Calculated properties

CsNO3 (caesium nitrate) in R3m by r2SCAN+rVV10 -> formation energy per atom -1.12 eV/atom; vs observed: CsNO3 (P31): formation enthalpy -118.11 kcal/mol, or -1.0244 eV/atom (298 K)